Within r2SCAN meta-GGA, AgTiSnS4 in #74 (under uniaxial strain of +2% in the [001] direction) is found to have an average DOS within approximately ±0.4 eV of the Fermi level of 0.304 states/eV per atom, a strain energy E_s of 1.400 meV per atom and an applied uniaxial stress (σ > 0 for tension) of 1.095 GPa.
Within r2SCAN meta-GGA, CrGa in #221 (under uniaxial strain of +0.8% in the [111] direction) is found to have an average DOS within approximately ±0.4 eV of the Fermi level of 0.356 states/eV per atom, a largest atomic spin magnetic moment of 3.669 μ_B, a strain energy E_s of 0.528 meV per atom and an applied uniaxial stress (σ > 0 for tension) of 1.482 GPa.
Mn2B (dimanganese boride) in #70 was studied in MN15-L, where its average DOS within approximately ±0.4 eV of the Fermi level equals 0.881 states/eV per atom.
Within r2SCAN meta-GGA, Ge3Si2C in #156 (under biaxial strain of -1% in the (10-10) plane) is found to have an average DOS within approximately ±0.4 eV of the Fermi level of 0.106 states/eV per atom, a strain energy E_s of 2.604 meV per atom and a mean in-plane stress (negative in compression) of -2.280 GPa.
FeO2I in #12 was studied in r2SCAN meta-GGA, where its average DOS within approximately ±0.4 eV of the Fermi level equals 0.419 states/eV per atom and its largest atomic spin magnetic moment equals 3.905 μ_B.
Within mBEEF, Ti4Mn3Fe in #139 (I4/mmm ordered phase, 50% dissimilar pairs) is found to have an average DOS within approximately ±0.4 eV of the Fermi level of 1.104 states/eV per atom.
Within OFR2, VPt2 in #141 is found to have an average DOS within approximately ±0.4 eV of the Fermi level of 0.932 states/eV per atom.
Within HSE06+D3(BJ), C12H12Br4CuN2 in P-1 (at 8 GPa) (remark: doubtful: the cell isn't fully relaxed) is found to have an average DOS within approximately ±0.4 eV of the Fermi level of 0.064 states/eV per atom.
α-Ti3C2Si was studied in vdW-DF-cx, where its average DOS within approximately ±0.4 eV of the Fermi level equals 0.313 states/eV per atom.
Within optB88-vdW, Mo2Pt2Se5Te3 in Pm is found to have an average DOS within approximately ±0.4 eV of the Fermi level of 0.622 states/eV per atom.
Ag2HgGeSeTe3 in #8 (Cm ordered phase, 50% dissimilar pairs) was studied in GGA-PBEsol, where its average DOS within approximately ±0.4 eV of the Fermi level equals 0.164 states/eV per atom.
LaNi2B2C (lanthanum nickel borocarbide) in #139 was studied in PBEsol+SOC, where its average DOS within approximately ±0.4 eV of the Fermi level equals 0.349 states/eV per atom.
Within TASK, In5GaAl2N4As4 in Pm is found to have an average DOS within approximately ±0.4 eV of the Fermi level of 0.059 states/eV per atom.
Within GGA-PBEsol, Ti4CoNi3Ge4 in I-42m is found to have an average DOS within approximately ±0.4 eV of the Fermi level of 0.623 states/eV per atom.
Within r2SCAN+rVV10, CSe2 (carbon diselenide) in #164 is found to have an average DOS within approximately ±0.4 eV of the Fermi level of 0.538 states/eV per atom and a relative energy E_rel (reference: Pbcn structure) of 756.4 meV per atom.
SnPbC2 in #156 was studied in rev-vdW-DF2, where its average DOS within approximately ±0.4 eV of the Fermi level equals 0.176 states/eV per atom.
Within GGA-PBEsol, Al6PSb5 in #47 (under an applied pressure of 1.5 GPa) is found to have an average DOS within approximately ±0.4 eV of the Fermi level of 0.477 states/eV per atom.
Within HSE06 hybrid DFT, In5AlN3As3 in #156 (applied [0001]–[11-20] shear of +1.5%) is found to have an average DOS within approximately ±0.4 eV of the Fermi level of 0.060 states/eV per atom.
Within GGA-PBEsol, ordered HfSi1.25Ge0.75 in #8 is found to have an average DOS within approximately ±0.4 eV of the Fermi level of 0.304 states/eV per atom, a G_VRH of 90.24 GPa, an aggregate Young's modulus Y (VRH) of 220.6 GPa, a Poisson's ratio (Voigt–Reuss–Hill average) of 0.222, a v_L (polycrystal) of 5.293 km s⁻¹ and an isotropic aggregate V_S of 3.163 km s⁻¹.
Ta2WVTe8 in P3m1 was studied in rev-vdW-DF2 (remark: doubtful), where its average DOS within approximately ±0.4 eV of the Fermi level equals 0.560 states/eV per atom.
RuPtAl2 in #42 was studied in HSE06 hybrid DFT, where its average DOS within approximately ±0.4 eV of the Fermi level equals 0.161 states/eV per atom.
Within rev-vdW-DF2, Ta4VB6 in #65 is found to have an average DOS within approximately ±0.4 eV of the Fermi level of 0.318 states/eV per atom.
V6MnCo in #65 (P4/mmm ordering) was studied in HISS, where its average DOS within approximately ±0.4 eV of the Fermi level equals 0.680 states/eV per atom.
Within r2SCAN+SOC, HfZrCu2Ga2 in #187 (under uniaxial strain of +1% in the [0001] direction) is found to have an average DOS within approximately ±0.4 eV of the Fermi level of 0.622 states/eV per atom, a strain energy E_s of 0.249 meV per atom and an applied uniaxial stress (σ > 0 for tension) of 1.050 GPa.
SrRh2SiGe in Fmm2 (Fmm2 order) was studied in SG4, where its average DOS within approximately ±0.4 eV of the Fermi level equals 0.356 states/eV per atom.
Ni2Mo in P63/mmc was studied in GGA-PBEsol (remark: doubtful: the average over energy may be far from the value at the Fermi level itself, and can even change the other way), where its average DOS within approximately ±0.4 eV of the Fermi level equals 1.423 states/eV per atom.
In5AlN4P2 in #156 was studied in r2SCAN meta-GGA, where its average DOS within approximately ±0.4 eV of the Fermi level equals 0.080 states/eV per atom.
Ru6Sn5P in #71 was studied in HSEsol, where its average DOS within approximately ±0.4 eV of the Fermi level equals 0.358 states/eV per atom.
Zr8Cu2AsP in P4/m (at 5 GPa) was studied in GGA-PBEsol, where its average DOS within approximately ±0.4 eV of the Fermi level equals 0.863 states/eV per atom.
Within HSE12, Zr3Si in #221 is found to have an average DOS within approximately ±0.4 eV of the Fermi level of 0.696 states/eV per atom.
TaTiW2Mo2 in I4/mmm was studied in vdW-DF-cx, where its average DOS within approximately ±0.4 eV of the Fermi level equals 0.794 states/eV per atom.
Within r2SCAN meta-GGA, Rh6PdCu in #12 (under biaxial strain of +1.5% in the (001) plane) is found to have an average DOS within approximately ±0.4 eV of the Fermi level of 1.333 states/eV per atom, a strain energy E_s of 7.655 meV per atom and a mean in-plane stress (negative in compression) of 5.818 GPa.